Computed values

With HSE06-D3(BJ) on r2SCAN+rVV10 geometries, we obtain for one Ne atom on free-standing monolayer H-phase MoS2 with the closest cross-face pair of S vacancies (remark: r2SCAN+rVV10 missed its lab check on the few such cases measured; bonds of the sheet break open; partly strain, at r2SCAN+rVV10's lattice constant) an energy relative to the free gas (at the transition state for passing through) of 5.49 eV.